hydroxylated α-cristobalite SiO2(101) (single silanols, 4.9 OH/nm²), surface O atom (bonded to H and Si, and to Y of the adsorbate; donating an H bond to Cl; 0.1 Å above the adsorbate-free surface's top heavy atom) beside the adsorbed product of the step Y-O-H* + HfCl4 → Y-O-HfCl3* + HCl (earlier: YCp3 binds at O-H and loses Cp as CpH, then H2O replaces the grafted group's Cp with OH, releasing CpH (twice)), adsorption density 0.61 nm⁻² | r2SCAN+rVV10 (remark: one OH had gained or lost an atom beforehand, which the equation doesn't show; the product may have lower forms) | d(O–H): 0.97 Å | d(O–Si): 1.65 Å | substrate–adsorbate bond distance d(O–Y): 2.58 Å | H-bond distance between its own H and the accepting Cl atom: 2.36 Å